monoclinic ditantalum pentoxide (No. 12) by rVV10 => electron effective mass 0.44 electron masses
orthorhombic Cs2K4I5Br (No. 38), under +3.6% shear between [001] and [010] by PBEsol => electron effective mass 0.35 electron masses